DFT results

formula & symmetry & system & method & remark & result \\
\hline
KSmS$_{2}$ & R$\bar{3}$m & (11$\bar{2}$0) facet, d$_{slab}$ = 4.1 Å & MACE-MPA-0 (machine-learned potential) & - & surface energy σ 0.51 J/m^2 \\
SmTiGe & I4/mmm & - & HISS & - & calculated band-gap energy 0.00 eV \\
Sc$_{2}$Ag$_{3}$Ga$_{2}$ & Cmmm & (110) facet, d$_{slab}$ = 12.0 Å & HLE17 & doubtful: the differences between the cells may be largely numerical noise or rounding & WF 4.19 eV \\
Rh$_{2}$NiGe & Fm$\bar{3}$m & (110) facet, d$_{slab}$ = 4.2 Å & vdW-DF-C09 & - & WF 4.84 eV \\